Formula & Symmetry & Case & Functional & Remark & Result \\
\hline
NiPS & Pca2₁ & (100) surface plane, 10.9 Å film & BEEF-vdW & - & work function 5.40 eV \\
Ca₂LaCu₄Ga₂ & C2/m & - & r2SCAN+SOC & doubtful: it includes the strain energy of another functional's geometry & energy of formation -0.32 eV/atom \\
AgCu₃Zn₄ & P4/mmm & substitutional Au on the Cu site (AuCu) (site 3 of 3), 1 in 12 & DFT-PBEsol & - & substitution energy -0.17 eV \\
Mg6CuZn & I4/mmm & - & DFT-PBEsol & - & elastic constant C33 48.55 GPa; elastic constant C44 34.09 GPa; Poisson's ratio (Hill average) 0.323; longitudinal speed of sound in a polycrystal 4.896 km/s; transverse speed of sound in a polycrystal 2.503 km/s; elastic Debye temperature 311.3 K \\
K₃V₅O₁₄ & P31m & - & r2SCAN0 & - & calculated widest gap near the Fermi level 4.493 eV; calculated gap between filled and empty levels 4.493 eV \\
MgCd3Te4 & Cm & (010) surface, 6.9 Å film & DFT-r2SCAN & - & ionization energy 5.79 eV \\
Zr₂Ni₂Au & P4/mbm & substitutional W on the Zr site (WZr), 1 in 12 & DFT-r2SCAN & - & substitution energy 2.16 eV \\
InGa₂As₂Sb & Cm & (010) surface plane, 6.3 Å film & PET-OMat-S (machine-learned potential) & - & surface energy 0.48 J/m2 \\
ordered InP₀.₇₅Sb₀.₂₅ & R3m & (112̄0) surface plane, 10.7 Å film & DFT (LDA) & - & ionization energy 5.04 eV \\
Pb₂Sn₂SeS₃ & Cm & - & DFT-PBEsol & - & volume 25.3 Å³/atom \\
Nb₅WC₂N₄ & P3m1 & substitutional P on the N site (PN) (site 4 of 4), 1 in 16 & DFT-r2SCAN & - & density of states within about 0.4 eV of the Fermi level 0.294 states/eV per atom \\
LaCr2P2 & I4/mmm & (101) surface, 7.1 Å film & r2SCAN+SOC & doubtful: it includes the strain energy of another functional's geometry & surface energy 1.28 J/m2 \\